Calculated properties

As measured, SnCs2As2Se9 (monoclinic) has a band gap of 1.45 eV. Within r2SCAN+SOC, SnCs2As2Se9 in P2_1, no. 4 is found to have a r2SCAN gap with the coupling of 0.92 eV.
Ag2SrLi2Sb2 in R-3m, no. 166 was studied in r²SCAN, where its permittivity at 633 nm (ε1) equals 16 and its permittivity at 633 nm (ε2) equals 16.
Within r2SCAN+rVV10 shifted to the HSE06 gap, NpCs3Se4 in Cmmm, no. 65 is found to have a calculated onset above band gap of 0.16 eV, an onset of direct absorption at 10 per μm of 1.52 eV, a direct absorption at 589 nm of 9.6 per μm and an efficiency of an ideal solar cell 0.5 μm thick by direct absorption of 27.4 %.
Within r²SCAN, Ba2PmSbO6 in Fm-3m (remark: 4f levels left out) is found to have a calculated least direct gap of 4.80 eV, a calculated band gap with spin-orbit coupling of 4.80 eV and a calculated least direct gap with spin-orbit coupling of 4.80 eV.
FeFrI3 in C2/c, no. 15 was studied in r2SCAN+U+rVV10, where its mean Bader charge (Fr) equals 0.84 e, its mean Bader charge (Fe) equals 1.08 e and its mean Bader charge (I) equals -0.64 e.
MgCoPd6 in P4/mmm was studied in r²SCAN, where its quadrupole coupling size (Co) equals 27.9 MHz and its highest NQR line (Co) equals 5.97 MHz.
WNb5 in Cmmm, no. 65 was studied in r²SCAN, where its nearest neighbours (Nb–W) equals 2.80 Å and its nearest neighbours (Nb–Nb) equals 2.83 Å.
ScTe in P-6m2, no. 187 was studied in r2SCAN+rVV10, where its field gradient Vzz (Sc) equals -1.04 ×10²¹ V/m², its field gradient's asymmetry (Sc) equals 0.00, its quadrupole coupling size (Sc) equals 5.56 MHz, its highest NQR line (Sc) equals 1.19 MHz, its field gradient Vzz (Te) equals 3.41 ×10²¹ V/m² and its field gradient's asymmetry (Te) equals 0.00.
Cs3La3PuO8 in R-3m was studied in r²SCAN, where its hole mass (in the ab plane) equals 5.0 m_e and its hole mass (along c) equals 34 m_e.
Ru4YP12 in Im-3, no. 204 was studied in r²SCAN, where its electrons per atom (filled shells, Y 4d) equals 1.9, its band centre from the Fermi level (filled shells, Y 4d) equals -3.85 eV, its electrons per atom (filled shells, Ru 4d) equals 7.4, its band centre from the Fermi level (filled shells, Ru 4d) equals -2.49 eV, its electrons per atom (filled shells, P 3p) equals 3.4 and its band centre from the Fermi level (filled shells, P 3p) equals -3.98 eV.
Within r2SCAN+rVV10, TaEu3As3O in Pnma, no. 62 is found to have an interband ε2 (0.5 eV) of 18, an interband ε2 (0.75 eV) of 12, an interband ε2 (1 eV) of 7.5, an interband ε2 (1.25 eV) of 4.5, an interband ε2 (1.5 eV) of 4.7 and an interband ε2 (2 eV) of 5.9.
Within r²SCAN, LaCs3Sb2O6 in P-3m1, no. 164 is found to have an energy above hull of 0.0 meV/atom, a cohesive energy of 4.47 eV/atom, a density of 5.16 g/cm³ and a formation energy with spin-orbit coupling of -2.126 eV/atom.
Na2SbSO4F3 in Cmce, no. 64 was studied in r²SCAN, where its hole mass (along c) equals 6.4 m_e, its hole mass (along b) equals 7.9 m_e and its hole mass (along a) equals 23 m_e.
Within r²SCAN, Mo4W5V in P4/mmm, no. 123 is found to have a volume of 16 Å³ per atom.
Within r²SCAN, Pt3VY2Ge4 in P-4m2, no. 115 is found to have a sizes of spin moments (with spin-orbit coupling, V) of 2.02 μB.
InZr5 in P-62m, no. 189 was studied in r²SCAN, where its mean Bader basin volume (Zr) equals 22.2 Å³ and its mean Bader basin volume (In) equals 27.2 Å³.